Ge$_{2}$C (Imm2) by r2SCAN meta-GGA -> electronic density of states near the Fermi level (within about 0.2 eV) 0.033 states/eV per atom